Compound & Symmetry & Case & Theory & Volume [Å³/atom] \\
\hline
LaPaO₄ & #166 & - & r²SCAN & 14.2 \\
CuHgInTe3 & P21 & - & HSE06 & 32.1 \\
Os₈Al₄Ge₃Si₆ & #9 & - & r²SCAN & 14.3 \\
InWO₄ & #31 & non-spin-polarized & r²SCAN & 17.3 \\